Formula & Case & Functional & Remark & C_Q(¹⁷O) [MHz] \\
\hline
a-InGaZnO$_4$ (low density, 5.24 g/cc) & O atom (bonded to 2 In, 1 Ga and 1 Zn at 1.88 to 2.21 Å), quenched structure 3, no defects & LAK on r2SCAN geometries & such values missed their lab check; a learned potential made the glass & 2.74 \\